First-principles data

CuNi3Sn3 (Cm) / HISS / DOS near E_F (about ±0.2 eV) 0.317 states/eV per atom
Sc2InO (R-3m), P = 1.5 GPa / PET-OMat-S (machine-learned potential) / V/N 17 Å^3/atom
Pu2SOF2 (P-4m2) / DFT (r2SCAN) / max. atomic spin moment m_s 5.037 μ_B
Ti4CoSe8 (C2/m) / DFT-PBEsol / softest optical mode frequency at q = 0 (negative if unstable) 106.9 cm⁻¹
ZnMn2SnO6 (R3), moments aligned ferromagnetically / DFT (r2SCAN) / formation energy per atom -1.9 eV/atom
V3FeN (Cmcm) / DFT (LDA) (remark: doubtful: it includes the strain energy of another functional's geometry) / formation energy per atom -0.8 eV/atom
Sc6MnZnN2 (R32) / DFT (LDA) / net magnetic moment μ 0.4 Bohr magnetons per atom
B2In3N4P (I-4m2) / evGW0@r2SCAN / computed minimum direct band gap 0.577 eV
Ag5Si (P-62m) / WC / DOS near E_F (about ±0.2 eV) 0.348 states/eV per atom
TiAl7 (Fm-3m) / DFT-PBEsol / Poisson's ratio (Hill) 0.329 / speed of sound (longitudinal, polycrystalline) 6.852 km s⁻¹ / polycrystalline transverse sound velocity 3.462 km s⁻¹ / θ_D from the mean sound velocity 459.2 K
BaLaFeTaO6 (I-4), -2.4% uniaxial strain along [100], other dimensions held / DFT-PBEsol (remark: doubtful) / strain energy 6.217 meV/atom
Ni3AuSn2Sb (Cm), (001) plane strained biaxially by +1% / DFT (r2SCAN) / DOS near E_F (about ±0.2 eV) 0.454 states/eV per atom / strain energy 1.773 meV/atom / avg. in-plane stress (+ = tension) 1.622 GPa
Fe4CoMn3B4 (Amm2) / PBEsol+DMFT / long-time d-shell moment in the paramagnet (maximum over sites) 1.492 μ_B / largest instantaneous d-shell moment m_inst 2.443 μ_B / QP mass enhancement 2.570
CCl3F3Si (C2/m), P = 6 GPa / HSE12 / computed minimum direct band gap 8.083 eV
Pt2Cu3 (I4/mmm) / DFT (r2SCAN) / formation energy per atom -0.1 eV/atom
SrRu2GeAs (Fmm2), I4mm order / DFT-PBEsol (remark: doubtful: it relaxed to a cell whose proportions differ from the given one's by over 8%) / DOS near E_F (about ±0.4 eV) 0.492 states/eV per atom
NbSn3S2Se6 (P2/m), -1% uniaxial strain along [001] / DFT (LDA) / DOS near E_F (about ±0.4 eV) 0.284 states/eV per atom
C10H8Br2Cl2N2Pd (P-1), P = 1 GPa / rVV10 (remark: without LO-TO splitting) / highest-frequency Γ mode without LO–TO splitting 3158 cm⁻¹
SiGeS4 (I-4), -2% biaxial strain in the (100) plane / DFT (r2SCAN) / m_e* 0.86 mₑ
C8H7BrO2 (P-1), (001) plane strained biaxially by +1% / HSE06+D3(BJ) / computed minimum direct band gap 3.436 eV
Nb7Ru (Im-3m), under uniaxial strain of +3% in the [001] direction / vdW-DF2 / DOS near E_F (about ±0.2 eV) 1.035 states/eV per atom
CaRuIn (Pnma) / MACE-MPA-0 (machine-learned potential) / formation energy per atom -0.1 eV/atom
ScCu4As2 (P4_2/mnm) / HSE12s / DOS near E_F (about ±0.4 eV) 0.229 states/eV per atom
Cd3S2Te (Cc) / Stillinger-Weber (force field) / total energy with respect to the Imm2-ordered phase 1.292 meV/atom
In4GaScSb6 (Pmm2) / DFT-PBEsol / formation energy per atom -0.1 eV/atom
Ca2ScBiO6 (Fm-3m) / LAK / hole effective mass (harmonic mean over directions) 1.238 mₑ
chalcopyrite CuBSe2, P = 3 GPa / DD-RSH-CAM / computed minimum direct band gap 2.529 eV
CoAl5 (P4/mmm), on the lattice of AgAl5 / hybrid DFT (HSE06) / computed bandgap 0.0 eV
scheelite-type SmAsO4 / DFT (r2SCAN) / formation energy per atom -2.4 eV/atom
Ti2Co4GaAl (I-4m2) / PET-OMat-S (machine-learned potential) / compression modulus 166 GPa
Ti2Rh4Ni2B (I4/mmm), +1% uniaxial strain along [110] / MACE-MPA-0 (machine-learned potential) / strain energy 1.013 meV/atom / stress along the uniaxial loading direction (positive for tension) 2.506 GPa
PbNbO3 (Pm-3m), fixed PbTiO3 cell / DFT (r2SCAN) / optical reflectivity at a wavelength of 589 nm 64.05 % / real refractive index (589 nm) 0.367 / absorption index k at 589 nm 1.487 / real refractive index (193 nm) 2.576 / absorption index k at 193 nm 1.717